[AM05] CN2Nb2Ti in Cm, monoclinic: average DOS within approximately ±0.2 eV of the Fermi level = 0.625 states/eV per atom